DFT results

formula; space group; system; functional; electronic DOS in a window of about ±0.2 eV centered on the Fermi energy [states/eV per atom]
Si4 W3 Zr2; #12; -; DFT-LDA; 0.567
ordered SnS₀.₅SeTe₀.₅; #156; pressure: 2 GPa; PBE+D3(BJ); 0.480